DFT results

Compound; Case; Functional; Remark; Photoluminescence linewidth at 0 K for recombination of a conduction-band electron with the defect in charge state +2 [eV]
baddeleyite-type hafnia; osmium on the hafnium site, total magnetization (μB): 2 for q = +2, 3 for q = +1; HISS; "a lower electronic state was found; such values missed their lab check"; 0.60